Y2C3N6 in C2/m, -1.2% biaxial strain in the (001) plane; DFT-r2SCAN; strain energy per atom 2.036 meV per atom; mean in-plane stress σ∥ (positive = tensile) -2.174 GPa
Al3As2Sb in Imm2, +4.5% biaxial strain in the (010) plane; DFT-r2SCAN; strain energy per atom 43.08 meV per atom; mean in-plane stress σ∥ (positive = tensile) 5.817 GPa
RbHS in P2_1/m, (010)-plane biaxial strain: +0.75%; DFT-PBEsol; strain energy per atom 0.168 meV per atom; mean in-plane stress σ∥ (positive = tensile) 0.146 GPa
Mg2ScTaO6 in R3, (0001)-plane biaxial strain: -0.75%; MACE-MPA-0 (machine-learned potential); strain energy per atom 1.302 meV per atom; mean in-plane stress σ∥ (positive = tensile) -2.472 GPa
TaWGeSi3 in P4mm, +0.8% biaxial strain in the (100) plane; PET-MAD-S 1.6 (machine-learned potential); strain energy per atom 2.357 meV per atom; mean in-plane stress σ∥ (positive = tensile) 3.206 GPa
Al6P5As in C222, ε_[010] = +1.6%, uniaxial; GFN1-xTB (tight binding); strain energy per atom 1.127 meV per atom; σ_uniaxial (tensile > 0) 1.068 GPa
La2Y2O4TeSe in Amm2, under biaxial strain of +2% in the (001) plane, other dimensions fixed; DFT-r2SCAN; strain energy per atom 10.36 meV per atom; mean in-plane stress σ∥ (positive = tensile) 3.959 GPa
CoPt2Ni in P2/m, (001)-plane biaxial strain: +2.4%; EAM (force field); strain energy per atom 14.94 meV per atom; mean in-plane stress σ∥ (positive = tensile) 7.553 GPa